First-principles data

| compound | functional | remark | electron barrier [eV] | hole barrier [eV] |
|---|---|---|---|---|
| YB12/GaN(0001) interface | r2SCAN with HSE06 band edges | this method failed its lab check | 2.58 | 0.57 |
| cubic VN(100) on orthorhombic As2O5(100) | r2SCAN+rVV10 with HSE06 band edges | this method failed a lab check: a barrier's change between two metals on one substrate | 0.27 | 3.52 |
| Pd3Pb on GaN(000-1) | r2SCAN with HSE06 band edges | this method failed its lab check | 1.66 | 1.49 |
| cubic PtSn2(110) on orthorhombic Na2S5(110) | r2SCAN+rVV10 with HSE06 band edges | this method failed a lab check: a barrier's change between two metals on one substrate | 1.28 | 1.50 |